- ZrTiIr<sub>4</sub>Cu<sub>2</sub> (P4/mmm, tetragonal): r2SCAN average volume per atom 14.4 Å³ per atom